* gaseous ZrCpMe2, name: (cyclopentadienyl)dimethylzirconium: CCSD(T)//ωB97X-D3(BJ) (remark: not checked against measurements; a ground state's spin is unsure) EA_adiab 0.48 eV, VDE (anion) 0.53 eV
* gaseous Mo(Me-amd), name: (N,N'-dimethylacetamidinato)molybdenum: PBE0-D3(BJ)//ωB97X-D3(BJ) (remark: not checked against measurements; a ground state's spin is unsure) EA_adiab 0.46 eV, VDE (anion) 0.66 eV
* gaseous HCNH, name: iminomethyl radical: r²SCAN-D4//ωB97X-D3(BJ) (remark: this method's mean absolute error is over its lab check's limit) EA_adiab 0.20 eV
* gaseous AlMe2(OiPr), name: isopropoxodimethylaluminium (DMAI): B2GP-PLYP-D3(BJ)//ωB97X-D3(BJ) (remark: not checked against measurements; the ion is at best metastable) EA_adiab -0.12 eV, VDE (anion) 0.70 eV
* gaseous VBr, name: vanadium monobromide: CCSD(T)//ωB97X-D3(BJ) (remark: not checked against measurements; a ground state's spin is unsure) EA_adiab 1.32 eV, VDE (anion) 1.39 eV
* gaseous TaCl4(thf), name: tetrachloro(tetrahydrofuran)tantalum: ωB97M-V//ωB97X-D3(BJ) (remark: not checked against measurements) EA_adiab 1.47 eV
* gaseous AlMe(dmp), name: (3-dimethylaminopropyl)(methyl)aluminium: ωB97M-V//ωB97X-D3(BJ) (remark: not checked against measurements) EA_adiab 0.31 eV
* gaseous SnCl2(OAc), name: (acetato)dichlorotin: ωB97M-V//ωB97X-D3(BJ) (remark: not checked against measurements) electron affinity (adiabatic, anion rearranged) 3.80 eV
* gaseous AlMe3(PH3), name: trimethyl(phosphine)aluminium: PBE0-D3(BJ)//ωB97X-D3(BJ) (remark: not checked against measurements; the ion is at best metastable; a dipole-bound anion wouldn't show in this basis) EA_adiab -0.07 eV
* gaseous NbOCl2, name: dichlorooxoniobium: CCSD(T)//ωB97X-D3(BJ) (remark: not checked against measurements; a ground state's spin is unsure) EA_adiab 2.07 eV, VDE (anion) 2.32 eV
* gaseous Al(O2CH)3, name: tris(formato)aluminium: ωB97M-V//ωB97X-D3(BJ) (remark: not checked against measurements; the ion is at best metastable) electron affinity (adiabatic, anion rearranged) -0.15 eV, E(neutral) − E(anion) at the rearranged anion geometry 2.48 eV
* gaseous S2, name: disulfur: r²SCAN-D4//ωB97X-D3(BJ) (remark: this method's mean absolute error is over its lab check's limit) EA_adiab 1.52 eV
* gaseous PMe2(NCO), name: (isocyanato)dimethylphosphine: B2GP-PLYP-D3(BJ)//ωB97X-D3(BJ) (remark: not checked against measurements; the ion is at best metastable; a dipole-bound anion wouldn't show in this basis) AEA (anion consists of loosely bound fragments) 0.04 eV
* gaseous CH3CHNCHNCH(CH3)2: ωB97M-V//ωB97X-D3(BJ) (remark: not checked against measurements; the ion is at best metastable) EA_adiab -0.04 eV
* gaseous Hf(MeCp), name: (methylcyclopentadienyl)hafnium: B2GP-PLYP-D3(BJ)//ωB97X-D3(BJ) (remark: not checked against measurements; spin-contaminated; a ground state's spin is unsure; more diffuse functions might bind the anion more) EA_adiab 0.28 eV
* gaseous Ni(C2Me2)(CO), name: (2-butyne)(carbonyl)nickel: ωB97M-V//ωB97X-D3(BJ) (remark: not checked against measurements) EA_adiab 0.42 eV
* gaseous Hf(SiH3)(OMe)3, name: trimethoxo(silyl)hafnium: r²SCAN-D4//ωB97X-D3(BJ) (remark: not checked against measurements; the ion is at best metastable; a dipole-bound anion wouldn't show in this basis) EA_adiab -0.11 eV
* gaseous CF3CF2CH3, name: 1,1,1,2,2-pentafluoropropane: CCSD(T)//ωB97X-D3(BJ) (remark: not checked against measurements; the ion is at best metastable) AEA (highly stretched anion) -1.01 eV, VDE (anion optimizes to a highly stretched structure) 2.28 eV
* gaseous IrMe2, name: dimethyliridium: ωB97M-V//ωB97X-D3(BJ) (remark: not checked against measurements; a ground state's spin is unsure) EA_adiab 0.86 eV, VDE (anion) 0.81 eV
* gaseous SiH2(iPr), name: dihydrido(isopropyl)silicon: r²SCAN-D4//ωB97X-D3(BJ) (remark: this method's mean absolute error is over its lab check's limit) EA_adiab 1.13 eV
* gaseous Rh(O2CH), name: (formato)rhodium: PBE0-D3(BJ)//ωB97X-D3(BJ) (remark: not checked against measurements; a ground state's spin is unsure) EA_adiab 1.09 eV, VDE (anion) 1.42 eV
* gaseous BCl2Br, name: bromodichloroborane: CCSD(T)//ωB97X-D3(BJ) (remark: not checked against measurements) EA_adiab 0.65 eV, VDE (anion) 1.80 eV
* gaseous NFCl, name: chlorofluoronitrogen: r²SCAN-D4//ωB97X-D3(BJ) (remark: not checked against measurements; a ground state's spin is unsure) AEA (anion consists of loosely bound fragments) 1.65 eV, vertical detachment energy of the anion (weakly bound fragments) 3.58 eV
* gaseous SOF4, name: thionyl tetrafluoride: r²SCAN-D4//ωB97X-D3(BJ) (remark: this method's mean absolute error is over its lab check's limit) EA_adiab 2.64 eV
* gaseous CH3CH2OSi(CH2CH2)(OCH2CH3)2: ωB97M-V//ωB97X-D3(BJ) (remark: not checked against measurements) electron affinity (adiabatic, anion rearranged) 0.67 eV
* gaseous CH3CH2CH: ωB97M-V//ωB97X-D3(BJ) (remark: not checked against measurements; a ground state's spin is unsure) EA_adiab 0.54 eV
* gaseous IrH(CO), name: carbonylhydridoiridium: PBE0-D3(BJ)//ωB97X-D3(BJ) (remark: not checked against measurements; includes a large, rough spin-orbit shift) EA_adiab 1.99 eV
* gaseous Si(NHSiMe3), name: (trimethylsilylamido)silicon: ωB97M-V//ωB97X-D3(BJ) (remark: not checked against measurements; a ground state's spin is unsure) EA_adiab 0.23 eV, VDE (anion) 0.40 eV
* gaseous C7H7O (SMILES [CH2]Oc1ccccc1): ωB97M-V//ωB97X-D3(BJ) (remark: not checked against measurements) EA_adiab 0.54 eV
* gaseous GeH(PMe3), name: hydrido(trimethylphosphine)germanium: ωB97M-V//ωB97X-D3(BJ) (remark: not checked against measurements) EA_adiab 0.32 eV
* gaseous WO2I, name: iododioxotungsten: ωB97M-V//ωB97X-D3(BJ) (remark: not checked against measurements; spin-contaminated) EA_adiab 2.66 eV
* gaseous GeH2(NHMe), name: dihydrido(methylamido)germanium: ωB97M-V//ωB97X-D3(BJ) (remark: not checked against measurements) EA_adiab 1.48 eV